DFT results

According to r2SCAN on r2SCAN+rVV10 geometries, a free-standing (111) film of 6 cation layers cut from monoclinic (P21/c) HfO2 (bare, doped with 2 Gd for Hf and 1 O vacancy per 49 Å² cell, dopants in the outermost cation layer) (remark: not checked against measurements) has a solution energy relative to bixbyite Gd2O3 and monoclinic HfO2 of -0.407 eV per Gd and a change in vacuum-level discontinuity on dopant incorporation (surface near the dopants minus remote surface) of -0.32 eV.

According to DFT-PBEsol, La segregant at the Σ3 (111)[1-10] STGB in bcc Mo (A = 0.69 nm² per solute) (remark: only its sign in r2SCAN was checked against measurements) has a change in ideal work of separation per segregant atom, Rice-Wang thermodynamic model, segregant at its most favourable site on either fracture surface (negative if embrittling) of -3.13 eV.

According to DFT-r2SCAN, InAlP2 (P-4m2) with Se on 3.12% of the P sites (6.8×10²⁰ cm⁻³) (ordered alloy, periodic array of neutral dopants, at the undoped r2SCAN lattice) (remark: not checked against measurements) has a change in the Fermi level's height above the CBM on including SOC (rigid bands of the undoped host filled with as many electrons) of 0.024 eV.

At the DFT-r2SCAN level, the (H_i–C_B) defect complex in zinc-blende BN (charge -2, atom: C with 1 H at 1.03 Å, 2 N at 1.47 Å and 1 B at 1.59 Å, part of the defect) shows a net Bader charge on C in the ground state of -0.03 e.

At the DFT-HSE06 level, the (In_Sn–In_Sn) defect complex in tetragonal rutile O2Sn (charge 0, spin 1, about Cs symmetry, nucleus: Sn with 6 O at 2.01 to 2.13 Å, 2.13 Å from the atom with the most spin) shows a Voronoi atomic spin population ρ of -0.007 electrons, a PAW-sphere s spin population of the atom of -0.004 electrons, a spin-up minus spin-down p occupation in the atom's PAW sphere of -0.007 electrons, a Nd↑ − Nd↓ in the atom's PAW sphere of -0.003 electrons and a f-orbital spin population in the atom's PAW sphere of 0.001 electrons.

According to RPBE-D3(0) on r2SCAN+rVV10 geometries, one N atom on free-standing 1H-MoS2 monolayer doped with one O on an upper-face S site (remark: r2SCAN+rVV10 missed the one such barrier measured; the atom probably desorbs more easily than it passes; partly strain, at r2SCAN+rVV10's lattice constant) has a penetration barrier from the landing site, approaching from above of 1.87 eV, a penetration barrier from the landing site, approaching from below of 1.85 eV and a permeation barrier from the most stable adsorption site of 1.81 eV.

At the LC-ωPBE-D3(BJ)/SMD//B3LYP-D4 level, the aqueous cleavage of the Si-O bond of Si(OH)3-OAs(OH)2 (a cluster model of arsenic-doped oxide) by HF with H3PO4 (1 M pre-complexed etchant, +3 explicit H2O, associative route) (remark: this method missed its lab check; the change with temperature is unreliable) shows a log₁₀(k_TST/s⁻¹) per bond (80 °C, [preassociated etchant] = 1 M) of 3.4 and a log₁₀(k_TST/s⁻¹) per bond (160 °C, [preassociated etchant] = 1 M) of 2.9.

According to DFT-r2SCAN, the (V_N–Ca_Al) defect complex in wurtzite AlN (in the q = 0 charge state) (remark: such values missed their lab check, which had only other elements) has an Al 2p BE(defective) − BE(pristine), initial state only, 2-atom mean for the lower-valued of 2 kinds of site at 2.4 Å from the defect centre of 0.55 eV, an initial-state Al 2p core-level binding energy shift relative to the pristine crystal for an atom 2.4 Å from the defect center (higher value of 2 inequivalent site types at that distance) of 0.60 eV and an initial-state Al 2p BE shift vs. the perfect crystal (avg. of 2 atoms, 3.3 Å from defect center) of -0.18 eV.